Calculated properties

Calculations on ordered In$_{0.5}$Al$_{0.5}$P in P$\bar{4}$m2 with r²SCAN yield a lattice parameter a of 4.014 Å, a unit-cell parameter c of 5.689 Å, a crystal density of 3.692 g cm⁻³, a mean nearest-neighbour (NN) spacing of 2.425 Å, a smallest first-neighbour distance of indium of 2.536 Å and a maximum first-shell bond length around indium of 2.536 Å.